Computed values

dichromium boride (I4/mcm)
functional: r2SCAN
unscreened plasma energy of free electrons: 4.28 eV
least unscreened plasma energy over polarisations: 3.57 eV
lowest plasmon: 9.04 eV
plasmonic quality −ε1/ε2 at 633 nm: 0.10
sunlight absorbed by an opaque piece: 39 %
daylight through a 10 nm film: 16 %

Mg3Rh2Pd (Cmmm)
functional: r2SCAN
unscreened plasma energy of free electrons: 5.82 eV
least unscreened plasma energy over polarisations: 5.59 eV
lowest plasmon: 14.99 eV
plasmonic quality −ε1/ε2 at 633 nm: 0.38
sunlight absorbed by an opaque piece: 36 %
daylight through a 10 nm film: 28 %

Y3PtIn3Ge2 (P-62m)
functional: r2SCAN
unscreened plasma energy of free electrons: 3.37 eV
least unscreened plasma energy over polarisations: 3.04 eV
lowest plasmon: 13.76 eV
sunlight absorbed by an opaque piece: 48 %
daylight through a 10 nm film: 19 %
width of hyperbolic range: 0.00 eV

ScPt2Al2 (P21/m)
functional: r2SCAN
unscreened plasma energy of free electrons: 3.20 eV
least unscreened plasma energy over polarisations: 1.96 eV
lowest plasmon: 16.90 eV
sunlight absorbed by an opaque piece: 47 %
daylight through a 10 nm film: 25 %
width of hyperbolic range: 0.00 eV

Tm6Cu16Al7 (Fm-3m)
functional: r2SCAN
unscreened plasma energy of free electrons: 2.45 eV
lowest plasmon: 14.96 eV
plasmonic quality −ε1/ε2 at 633 nm: 0.61
sunlight absorbed by an opaque piece: 34 %
daylight through a 10 nm film: 31 %
mean interband ε2 from 800 to 2500 nm: 60

Ti7WN8 (Fm-3m)
functional: r2SCAN
unscreened plasma energy of free electrons: 6.29 eV
lowest plasmon: 2.99 eV
width of clear window above plasmon: 0.00 eV
plasmonic quality −ε1/ε2 at 633 nm: 3.7
sunlight absorbed by an opaque piece: 20 %
daylight through a 10 nm film: 59 %

La3Y2ScTe6 (C2/m)
functional: r2SCAN+rVV10
unscreened plasma energy of free electrons: 4.42 eV
least unscreened plasma energy over polarisations: 4.26 eV
lowest plasmon: 15.12 eV
plasmonic quality −ε1/ε2 at 633 nm: 0.25
sunlight absorbed by an opaque piece: 49 %
daylight through a 10 nm film: 75 %

LaY2Au2Zn2Si4 (Immm)
functional: r2SCAN
unscreened plasma energy of free electrons: 3.83 eV
least unscreened plasma energy over polarisations: 3.70 eV
lowest plasmon: 14.57 eV
sunlight absorbed by an opaque piece: 48 %
daylight through a 10 nm film: 26 %
width of hyperbolic range: 0.00 eV

TaNiRuPt (Pmmm)
functional: r2SCAN
unscreened plasma energy of free electrons: 3.99 eV
least unscreened plasma energy over polarisations: 3.29 eV
lowest plasmon: 14.59 eV
sunlight absorbed by an opaque piece: 39 %
daylight through a 10 nm film: 9 %
width of hyperbolic range: 0.00 eV

HfPd9Ag2 (P4/mmm)
functional: r2SCAN
unscreened plasma energy of free electrons: 4.12 eV
plasmonic quality −ε1/ε2 at 633 nm: 0.30
sunlight absorbed by an opaque piece: 36 %
daylight through a 10 nm film: 24 %
width of hyperbolic range: 0.00 eV
mean interband ε2 from 800 to 2500 nm: 50

Ca2RhPdZn (Imm2)
functional: r2SCAN
unscreened plasma energy of free electrons: 4.63 eV
least unscreened plasma energy over polarisations: 3.86 eV
lowest plasmon: 8.91 eV
plasmonic quality −ε1/ε2 at 633 nm: 0.13
sunlight absorbed by an opaque piece: 45 %
daylight through a 10 nm film: 36 %

CuGa2Se4 (I-42m)
functional: r2SCAN
unscreened plasma energy of free electrons: 2.66 eV
least unscreened plasma energy over polarisations: 1.82 eV
lowest plasmon: 1.28 eV
width of clear window above plasmon: 0.00 eV
sunlight absorbed by an opaque piece: 72 %
daylight through a 10 nm film: 84 %